{"compound": "2D Si2SSe (SnS prototype), top Si+S, bottom Si+Se", "system": "optimized from a polar starting geometry", "method": "DFT (LDA)", "remark": "not checked against measurements; another form is lower than the polar one", "in-plane lattice constant along armchair [Å]": 4.055, "in-plane lattice constant along zigzag [Å]": 3.619, "thickness from atomic positions (z_max − z_min) [Å]": 2.39, "polar metal displacement (armchair direction) [Å]": 0.393, "V(top vacuum) − V(bottom vacuum) [V]": -0.068}